freestanding ZrO$_{2}$ membrane with (101) faces and 6 cation layers, derived from the tetragonal P42/nmc polymorph, indexed on a 3.6 × 3.6 × 5.2 Å cell, bare, doped with 2 Nd for Zr and 1 O vacancy per 45 Å² cell, dopants in the outermost cation layer | r2SCAN+rVV10 (remark: this method missed its lab check; the doped film is only metastable with the dopants in the middle; includes a rearrangement of a face with the dopants in the middle) | E$_{seg}$, energy with the dopants at the segregated site minus that with them at the film center -0.854 eV per Nd
unsupported 6-cation-layer Hf$_{0.5}$Zr$_{0.5}$O$_{2}$ (001) slab cleaved from the monoclinic P21/c phase, Hf and Zr in alternate planes, 2×1 cell, bare, doped with 2 Nd for Hf and 1 O vacancy per 53 Å² cell, dopants in the second cation layer at the face with the lower vacuum level before doping | r2SCAN+rVV10 (remark: this method missed its lab check; the doped film is only metastable; includes a move of the O vacancy to the surface) | E$_{seg}$, energy with the dopants at the segregated site minus that with them at the film center 0.046 eV per Nd